With RPBE//rev-vdW-DF2, we obtain for the reaction SiHCl3* → SiHCl2* + Cl* on Co(0001) (remark: it probably has a faster way to split; the saddle is mainly another motion than the bond's breaking; a reactant or product has no intact minimum; further bonds break past the saddle; the reactant is unbound in this method, so this means little) an activation energy from the adsorbed reactant of 0.94 eV. Calculations on cyclo[CCCH<sub>2</sub>CCCHCHCH]* ⟶ CH<sub>2</sub>CCCHCHCHCC* on IrAl(110) with mixed Al/Ir termination with RPBE//rev-vdW-DF2 (remark: the barrier may be too low, as DFT didn't follow the whole path) yield an activation energy from the adsorbed reactant of 1.05 eV. With optB88-vdW//rev-vdW-DF2, we obtain for the decomposition of surface-bound COH to surface-bound CO and hydrogen adatom on Mo(111) (remark: the same calculation in rev-vdW-DF2 missed its lab check) an activation energy from the adsorbed reactant of 0.41 eV. Calculations on the reaction SiClI* → SiI* + Cl* on Si-terminated NiSi2(111) with RPBE//rev-vdW-DF2 yield an activation energy from the adsorbed reactant of 0.20 eV. Calculations on Al(C<sub>2</sub>H<sub>5</sub>)I<sub>2</sub>* -> Al(C<sub>2</sub>H<sub>5</sub>)I* + I* on γ-TiAl(110) with Al termination with RPBE//rev-vdW-DF2 yield an activation energy from the adsorbed reactant of 0.04 eV and an apparent activation barrier, referenced to the gas-phase reactant of -0.94 eV. Calculations on the reaction Cu(CF3C(O)CC(CF3)O)(vtms)* → Cu(vtms)* + CF3C(O)CC(CF3)O* on Al-terminated θ-CuAl2(001) (vtms: vinyltrimethylsilane, SiC5H12) with RPBE//rev-vdW-DF2 yield an activation energy from the adsorbed reactant of 0.69 eV. With optB88-vdW//rev-vdW-DF2, we obtain for SiH<sub>4</sub>* dissociation to SiH<sub>3</sub>* + H* over Si-precovered, Si-terminated tetragonal MoSi<sub>2</sub>(112) (16.9 adatoms/nm²) (1.24 nm² cell) (remark: the same calculation in rev-vdW-DF2 missed its lab check on clean surfaces' barriers; the surface itself rearranges; the layer rearranges into a lower form than its reference; the layer has a lower arrangement that the search missed; counts from the reactant's rearranged layer) an activation energy from the adsorbed reactant of 0.39 eV and a reverse activation energy relative to the separately adsorbed products of 1.70 eV. Calculations on CCCCC* formation from the C5* ring on Ir(211) (ring-C5: a ring of bare carbon atoms) with rev-vdW-DF2 (remark: this method missed its lab check) yield an activation energy from the adsorbed reactant of 0.64 eV. With rev-vdW-DF2, we obtain for the reaction Ru(EtCp)(dmpd)* → Ru(dmpd)* + (EtCp)* on Ru(0001) precovered with 3.8 NH per nm² (1.59 nm² cell, dmpd: 2,4-dimethylpentadienyl) (remark: this method missed its lab check on clean surfaces' barriers; the saddle is mainly another motion than the bond's breaking) an activation energy from the adsorbed reactant of 1.14 eV. Calculations on C<sub>2</sub>H<sub>6</sub>* → 2 CH<sub>3</sub>* on the Si-terminated (112) surface of tetragonal WSi<sub>2</sub> with optB88-vdW//rev-vdW-DF2 (remark: the same calculation in rev-vdW-DF2 missed its lab check) yield an activation energy from the adsorbed reactant of 2.11 eV and an apparent activation barrier, referenced to the gas-phase reactant of 1.82 eV. With optB88-vdW//rev-vdW-DF2, we obtain for cleavage of hydrogen from surface-bound CH<sub>2</sub>CHCHCH, with CHCHCHCH and H both staying adsorbed, on C54-TiSi<sub>2</sub>(111) terminated by silicon (remark: the same calculation in rev-vdW-DF2 missed its lab check; the surface itself rearranges) an activation energy from the adsorbed reactant of 1.05 eV. With RPBE//rev-vdW-DF2, we obtain for the elementary step COH* → CO* + H* on the Ru/Si-terminated (110) surface of RuSi in the CsCl structure type an activation energy from the adsorbed reactant of 0.62 eV. Calculations on scission of surface-bound CHCHCHCHCH into surface-bound CHCHCH and C<sub>2</sub>H<sub>2</sub> on Cu(111) with rev-vdW-DF2 (remark: this method missed its lab check) yield an activation energy from the adsorbed reactant of 1.37 eV. With rev-vdW-DF2, we obtain for the reaction H2* → 2 H* on Al/Ni-terminated NiAl(110) precovered with 7.5 Cl per nm² (0.94 nm² cell) (remark: this method missed its lab check on clean surfaces' barriers) an activation energy from the adsorbed reactant of 0.09 eV, a reverse activation energy relative to the separately adsorbed products of 0.54 eV and an apparent activation barrier, referenced to the gas-phase reactant of -0.11 eV. With rev-vdW-DF2, we obtain for the reaction Ti(C2H4)Cl3* → TiCl3* + C2H4* on Al-terminated Al3Ti(110) (remark: this method missed its lab check) an activation energy from the adsorbed reactant of 0.59 eV. With r2SCAN+rVV10//rev-vdW-DF2, we obtain for the decomposition of surface-bound CFO to surface-bound CO and fluorine adatom on Rh(111) (remark: the same calculation in rev-vdW-DF2 missed its lab check; the saddle is mainly another motion than the bond's breaking; the slab's lower magnetic state isn't used) an activation energy from the adsorbed reactant of 0.33 eV. With rev-vdW-DF2, we obtain for AlFI<sub>2</sub>* → AlFI* + I* on Al/Rh-terminated RhAl(110) (remark: this method missed its lab check; a bond is so stretched that an adsorbate may be little more than its pieces) an activation energy from the adsorbed reactant of 0.19 eV. With optB88-vdW//rev-vdW-DF2, we obtain for the elementary step SiCl<sub>3</sub>N(C(CH<sub>3</sub>)(NCH<sub>3</sub>))(CH<sub>3</sub>)* → SiCl<sub>3</sub>* + Me-amd* on the silicon-terminated (111) surface of CoSi<sub>2</sub> (Me-amd: N,N'-dimethylacetamidinate) (remark: the same calculation in rev-vdW-DF2 missed its lab check; a lower, chelated state may have been missed; only an estimate, as no saddle converged) an activation energy from the adsorbed reactant of 0.82 eV. Calculations on the elementary step Si<sub>2</sub>H<sub>6</sub>* + * → SiH<sub>3</sub>SiH<sub>2</sub>* + H* on TaSi<sub>2</sub>(10-12) with Si termination with r2SCAN+rVV10//rev-vdW-DF2 (remark: the same calculation in rev-vdW-DF2 missed its lab check; an adsorbate has partly split; it probably has a faster way to split; the saddle is mainly another motion than the bond's breaking; further bonds break past the saddle) yield an activation energy from the adsorbed reactant of 0.21 eV. Calculations on Ta(CH<sub>3</sub>)F<sub>4</sub>* dissociation to TaF<sub>4</sub>* + CH<sub>3</sub>* on Al<sub>3</sub>Ta(110)-Al with optB88-vdW//rev-vdW-DF2 (remark: the same calculation in rev-vdW-DF2 missed its lab check) yield an activation energy from the adsorbed reactant of 0.28 eV. With r2SCAN+rVV10//rev-vdW-DF2, we obtain for the reaction SiClCH2CHCH2* → CH2CHCH2* + SiCl* on Si-terminated PtSi(011) (axes b < a < c) (remark: the same calculation in rev-vdW-DF2 missed its lab check; the barrier may be far too high, as the path may not begin at the reactant's lowest pose) an activation energy from the adsorbed reactant of 0.80 eV. With optB88-vdW//rev-vdW-DF2, we obtain for the reaction Ta(NH2)Cl5* → Ta(NH)Cl5* + H* on N-terminated ε-TaN(10-11) (remark: the same calculation in rev-vdW-DF2 missed its lab check) an activation energy from the adsorbed reactant of 0.53 eV. With rev-vdW-DF2, we obtain for the reaction OSiO* → SiO* + O* on Al-terminated RuAl(100) (remark: this method missed its lab check) an activation energy from the adsorbed reactant of 1.37 eV. Calculations on the reaction AlH(N(CH3)2)2* → Al(N(CH3)2)2* + H* on Al/Sc-terminated Al3Sc(111) with RPBE//rev-vdW-DF2 yield an activation energy from the adsorbed reactant of 0.35 eV and an apparent activation barrier, referenced to the gas-phase reactant of -0.58 eV.